Calculated properties

crystal; space group; system; functional; remark; result
SrThRbCsS4; P2/m; -; PBEsol; -; elastic Debye temperature 233.0 K
ordered Ga0.2Al0.8P0.4As0.6; I-4m2; [110] axis strained uniaxially by -0.75%; r²SCAN; -; "energy relative to the unstrained cell 0.333 meV/atom; uniaxial stress, positive in tension -0.646 GPa"
Mg5Be3S6Se2; P3m1; -; PBEsol; without LO-TO splitting; top optical phonon 617 cm-1
V2Fe; P-3m1; at 7.5 GPa; HSE06; -; density of states within about 0.2 eV of the Fermi level 0.253 states/eV per atom
Ir6RuFe; Cmmm; -; HSE06; "not the ground state; doubtful"; volume 14 Å³/atom
GaAgFr2F6; Fm-3m; (111) plane strained biaxially by +0.75%; HSE03; without LO-TO splitting; top optical phonon 494 cm-1
AlCd2CuS4; I-4; -; TASK; -; hole mass (harmonic mean over directions) 0.973 m_e
anatase (TiO2); -; [100], [001] shear strain component = +1.5%; rigid-ion Morse (force field); -; "energy relative to the unstrained cell 0.595 meV/atom; shear stress 1.113 GPa"